| Formula | Space group | Theory | Logarithmic mean energy of the phonons that couple [meV] | London penetration depth without defects [nm] | Coherence length without defects [nm] | Spread of the superconducting gap over the Fermi surface [%] | Product of λ and the phonons' mean square energy [meV²] |
|---|---|---|---|---|---|---|---|
| Mo3 Re1 | R-3m, rhombohedral | GGA-PBEsol | 18.6 | 35 | 33 | 37 | 397 |
| C1 N3 Ti4 | Pm-3m, cubic | GGA-PBEsol | 38.6 | 37 | 165 | 54 | 1160 |
| Ba1 Ga2 Rh3 | P6/mmm, hexagonal | GGA-PBEsol | 11.1 | 46 | 1765 | 168 | 79 |
| Cu2SeS | P3m1 | GGA-PBEsol | 9.4 | 50 | 253 | 43 | 165 |